| Compound | Symmetry | Theory | Result | experimental value |
|---|---|---|---|---|
| orthorhombic InAlTe5 | Cmc2_1, No. 36 | r2SCAN+rVV10 | theoretical density 5.37 g/cm3; atomization energy per atom 3.02 eV atom⁻¹ | - |
| rhombohedral MoBO3 | R-3c, No. 167 | r2SCAN+U | theoretical density 5.06 g/cm3; ΔE vs. competing phases -105 meV per atom | - |
| orthorhombic ZnSi2O5 | Cccm, No. 66 | r²SCAN | theoretical density 2.89 g/cm3; ΔE vs. competing phases 36 meV per atom; atomization energy per atom 5.78 eV atom⁻¹ | - |
| 1T-TiTe2 | P-3m1, No. 164 | optB88-vdW | theoretical density 6.10 g/cm3; ΔE vs. competing phases -31 meV per atom; total density of states (TDOS) at E_F 0.51 per eV per atom | density = 6.34 g/cm³ (hexagonal) |
| Ta2Ni3Si Laves phase | - | r²SCAN | theoretical density 12.21 g/cm3; ΔE vs. competing phases 19 meV per atom; atomization energy per atom 6.26 eV atom⁻¹; total density of states (TDOS) at E_F 0.58 per eV per atom | - |
| kesterite-type Cu2ZnSiTe4 | - | r²SCAN | theoretical density 5.71 g/cm3; ΔE vs. competing phases 9 meV per atom; atomization energy per atom 3.11 eV atom⁻¹ | Cu2ZnSiTe4 (stannite, I-42m): density = 5.77 g/cm³ (300 K, X-ray) |
| monoclinic Cs2SrGeO4 | P2_1/c, No. 14 | r²SCAN | theoretical density 5.02 g/cm3; ΔE vs. competing phases -28 meV per atom; atomization energy per atom 4.52 eV atom⁻¹ | - |
| orthorhombic Cs2AgVSe4 | Fddd, No. 70 | r2SCAN+rVV10 | theoretical density 4.64 g/cm3; ΔE vs. competing phases -25 meV per atom; atomization energy per atom 3.61 eV atom⁻¹ | - |
| BeB6C | C2/m | r²SCAN | theoretical density 2.53 g/cm3; ΔE vs. competing phases -39 meV per atom; atomization energy per atom 6.26 eV atom⁻¹ | - |
| tetragonal Y2Bi3Te | P4/nmm, No. 129 | r2SCAN+rVV10 | theoretical density 8.66 g/cm3; ΔE vs. competing phases 71 meV per atom; atomization energy per atom 4.05 eV atom⁻¹; total density of states (TDOS) at E_F 0.37 per eV per atom | - |
| cubic RaTcO3 | Pm-3m, No. 221 | r²SCAN | theoretical density 9.08 g/cm3; ΔE vs. competing phases 38 meV per atom; atomization energy per atom 5.55 eV atom⁻¹ | - |
| cinnabar HgTe | P3_121, No. 152 | r2SCAN+rVV10 | theoretical density 8.84 g/cm3; atomization energy per atom 1.78 eV atom⁻¹ | HgTe (F-43m): cohesive energy = 1.65 eV per atom; HgTe (zincblende, F-43m): density = 8.12 g/cm³ (calculated from unit cell) |